First-principles data

PBE+D3 run on SiGe15 in P3m1 (remark: doubtful: it includes the strain energy of another functional's geometry) finished: ΔEf = 0.0 eV/atom
DFT-PBE run on SnSi₄C₅ in P3m1, No. 156, -1% [11̄00] uniaxial strain finished: calculated band gap = 0.6 eV